{"formula": "Pd7Ga3", "sg": "C2/m", "case": "ion: Pd, by: vacancy, directions: 1", "xc": "a learned potential (on structures that it relaxed and DFT didn't)", "Pd vacancy migration barrier along the lowest-energy path (machine-learning potential) [eV]": 0.86}